First-principles data

Compound	Space group	System	Functional	Remark	max. atomic spin moment ms [Bohr magnetons]	experiment
Cs₄IrOS₃	P1, triclinic	-	HSEsol	not the ground state	1.201	-
SrCa3FePtO8	Amm2	-	hybrid DFT (HSE06)	-	3.564	-
Cs₂F₆RuTl	Fm3̄m, cubic	-	r²SCAN+D3(BJ)-ATM	-	0.712	-
Br₂Cl₂Re	Immm, orthorhombic	-	TASK	-	1.860	-
(110)-oriented FeLiNbSn surface	F4̄3m, cubic	d_slab = 4.3 Å	r²SCAN+rVV10	-	2.847	-
NbSb₁₃Te₂₁	R3, rhombohedral	-	DFT (r2SCAN)	-	1.538	-
CmSe₂	P4/nmm, tetragonal	Br_Se (8-fold site), 1 in every 16 substituted	DFT (PBEsol)	-	6.661	-
Cr₂O₃	Immm, orthorhombic	-	SOGGA	not the ground state	2.814	Cr2O3 (corundum, R-3c): ordered moment = 2.8 μB (for Cr, neutron diffraction)